First-principles data

## Ca₂Al₂Se₅ (space group P3̄m1, #164), neutral selenium interstitial (Seᵢ), 36-atom cell, from the pure elements
r²SCAN+D3(BJ) results
formation energy: 1.45 eV

## Mg3AuAg2 (space group P-3m1), neutral Ag-on-Au antisite, 36-atom cell
HISS results
remark: doubtful
DOS within ~0.4 eV of EF: 0.225 states/eV per atom

## Ba2PbZr3O9 (space group C2)
DFT (PBEsol) results
volume: 14.6 A^3/atom

## BaSbAs (space group P3m1, #156), nickel substituting for arsenic (Ni_As), 1 in 9
hybrid DFT (HSE06) results
remark: doubtful: it includes the strain energy of another functional's geometry
substitution energy E_sub: 0.13 eV

## Ni₇GaP₂ (space group I4/mmm, #139)
MACE-MPA-0 (machine-learned potential) results
Voigt–Reuss–Hill shear modulus: 72.40 GPa
Young's modulus (Voigt–Reuss–Hill average): 191.9 GPa
stiffness matrix element C11: 258.8 GPa
stiffness matrix element C12: 127.9 GPa
stiffness matrix element C13: 156.4 GPa
stiffness matrix element C33: 249.3 GPa

## (110) MgZnTe₂ surface (space group I4̄2d, #122), 11.1 Å film
PET-OMat-S (machine-learned potential) results
surface energy per unit area: 0.27 J/m²

## SrZrSe3 (space group Pnma), (010) surface, 3.9 Å film
N12 results
ionization potential: 5.81 eV

## Y₂Se₃ (yttrium sesquiselenide) (space group R3̄c, #167)
MACE-MPA-0 (machine-learned potential) results
formation energy from the elements: -1.88 eV atom⁻¹